1. Sr3CoInO6 (R-3c): DFT-HSE06 calculated minimum direct band gap 4.50 eV, calculated fundamental gap including spin–orbit effects 4.34 eV
2. CmCl5 (P-1, triclinic): DFT-HSE06 calculated minimum direct band gap 4.48 eV, calculated fundamental gap including spin–orbit effects 4.35 eV
3. K1 Ni1 O4 P1 (R-3, rhombohedral): DFT-HSE06 calculated minimum direct band gap 5.58 eV
4. Ga4 O7 Sn1 (Pmn21, orthorhombic): DFT-HSE06 calculated minimum direct band gap 4.25 eV, calculated fundamental gap including spin–orbit effects 3.89 eV, calculated smallest direct gap including spin–orbit coupling (SOC) 4.24 eV
5. Cr1 Se6 Tl2 Zr2 (C2/m, monoclinic): DFT-HSE06 calculated minimum direct band gap 0.96 eV, calculated fundamental gap including spin–orbit effects 0.75 eV
6. Au1 Gd1 In1 Li1 (F-43m, cubic): DFT-r2SCAN calculated minimum direct band gap 0.36 eV, calculated fundamental gap including spin–orbit effects 0.19 eV
7. Rh1 S4 Ta1 (Pmn21, orthorhombic): DFT-HSE06 calculated minimum direct band gap 1.03 eV, calculated fundamental gap including spin–orbit effects 0.99 eV, calculated smallest direct gap including spin–orbit coupling (SOC) 1.02 eV
8. B2 F10 H1 Pr1 (P21/m, monoclinic): DFT-HSE06 (remark: 4f levels left out) calculated minimum direct band gap 9.98 eV
9. Ba3 In1 Sb3 (Pnma, orthorhombic): DFT-HSE06 calculated minimum direct band gap 0.63 eV, calculated fundamental gap including spin–orbit effects 0.44 eV, calculated smallest direct gap including spin–orbit coupling (SOC) 0.44 eV
10. Cu1 La2 Mn1 O8 Sr2 (C2/m, monoclinic): r2SCAN+U calculated minimum direct band gap 0.92 eV
11. Cl6 K2 Na1 Tl1 (P21/c, monoclinic): r2SCAN+rVV10 calculated minimum direct band gap 2.91 eV, calculated fundamental gap including spin–orbit effects 2.84 eV
12. Cr1 Cu1 O8 W2 (C2/c, monoclinic): DFT-HSE06 calculated minimum direct band gap 1.76 eV, calculated fundamental gap including spin–orbit effects 1.62 eV